Q: What does scalar-relativistic MP2 give for the Mg–Ca pair (neutral atoms, isolated) (for the lowest-energy unrestricted determinant found) (remark: unlike r2SCAN's)?
A: The net number of unpaired electrons at 0.125 Å is 0.00, the net number of unpaired electrons at 0.15 Å is 0.00, the net number of unpaired electrons at 0.2 Å is 2, the net number of unpaired electrons at 0.8 Å is 2, the net number of unpaired electrons at 0.9 Å is 2 and the net number of unpaired electrons at 1 Å is 2.

Q: What does scalar-relativistic Hartree-Fock give for the Ti–Lu pair (neutral atoms, isolated) (for the lowest-energy unrestricted determinant found) (remark: unlike r2SCAN's)?
A: The net number of unpaired electrons at 1.6 Å is 5.

Q: What does scalar-relativistic Hartree-Fock give for the Ca–Mo pair (neutral atoms, isolated) (for the lowest-energy unrestricted determinant found) (remark: unlike r2SCAN's)?
A: The net number of unpaired electrons at 0.45 Å is 2, the net number of unpaired electrons at 1.3 Å is 2, the net number of unpaired electrons at 1.4 Å is 2, the net number of unpaired electrons at 1.5 Å is 2, the net number of unpaired electrons at 1.6 Å is 2 and the net number of unpaired electrons at 1.8 Å is 4.

Task: estimate the scalar-relativistic r2SCAN result for the Y–Tl pair (neutral atoms, isolated) (for the lowest-energy unrestricted determinant found) (remark: spin-contaminated, so the true ground state's may differ).
Answer: net number of unpaired electrons at 2.2 Å 2, net number of unpaired electrons at 2.4 Å 2 and net number of unpaired electrons at 2.6 Å 2

Task: estimate the scalar-relativistic r2SCAN result for the Co–Nb pair (neutral atoms, isolated) (for the lowest-energy unrestricted determinant found).
Answer: net number of unpaired electrons at 0.6 Å 4, net number of unpaired electrons at 0.7 Å 2, net number of unpaired electrons at 0.8 Å 2, net number of unpaired electrons at 0.9 Å 2, net number of unpaired electrons at 1.3 Å 2 and net number of unpaired electrons at 1.4 Å 2

Task: estimate the scalar-relativistic r2SCAN result for the Nb–Cs pair (neutral atoms, isolated) (for the lowest-energy unrestricted determinant found).
Answer: net number of unpaired electrons at 0.8 Å 2, net number of unpaired electrons at 0.9 Å 2, net number of unpaired electrons at 1 Å 2, net number of unpaired electrons at 1.1 Å 2, net number of unpaired electrons at 1.2 Å 2 and net number of unpaired electrons at 1.3 Å 4

Q: What does scalar-relativistic Hartree-Fock give for the S–Ru pair (neutral atoms, isolated) (for the lowest-energy unrestricted determinant found) (remark: unlike r2SCAN's)?
A: The net number of unpaired electrons at 0.6 Å is 2, the net number of unpaired electrons at 0.7 Å is 2, the net number of unpaired electrons at 1.3 Å is 4, the net number of unpaired electrons at 1.4 Å is 4 and the net number of unpaired electrons at 1.5 Å is 4.

Task: estimate the scalar-relativistic r2SCAN result for atomic Bi (isolated, charge 0) (minimum-energy state among those found, spin-unrestricted) (remark: lacks spin-orbit coupling, which matters here).
Answer: net number of unpaired spins 3

Q: What does scalar-relativistic Hartree-Fock give for the V–Cd pair (neutral atoms, isolated) (for the lowest-energy unrestricted determinant found) (remark: unlike r2SCAN's)?
A: The net number of unpaired electrons at 0.25 Å is 3, the net number of unpaired electrons at 0.6 Å is 3 and the net number of unpaired electrons at 1.2 Å is 5.

Task: estimate the scalar-relativistic Hartree-Fock result for an isolated pair of neutral Ga and Rh atoms (lowest electronic state found, spin-unrestricted) (remark: unlike r2SCAN's).
Answer: net number of unpaired electrons at 1.8 Å 2 and net number of unpaired electrons at 2 Å 2

Q: What does scalar-relativistic MP2 give for the Mn–Mo pair (neutral atoms, isolated) (for the lowest-energy unrestricted determinant found) (remark: unlike r2SCAN's)?
A: The net number of unpaired electrons at 0.5 Å is 3.

Q: What does scalar-relativistic CCSD(T) give for the Se–In pair (neutral atoms, isolated) (for the lowest-energy unrestricted determinant found) (remark: unlike r2SCAN's)?
A: The net number of unpaired electrons at 0.6 Å is 1.